Simulation summary

| Compound | Space group | Functional | Density of states within about 0.2 eV of the Fermi level [states/eV per atom] | Mean Fermi velocity [10⁵ m/s] | Shear modulus (Hill average) [GPa] | Young's modulus (Hill average) [GPa] | Elastic constant C11 [GPa] | Elastic constant C12 [GPa] |
|---|---|---|---|---|---|---|---|---|
| rhombohedral InGaSb2 (indium gallium antimonide) | R-3m | PBE | 0.612 | 8.657 | 13.36 | 36.87 | 68.77 | 35.19 |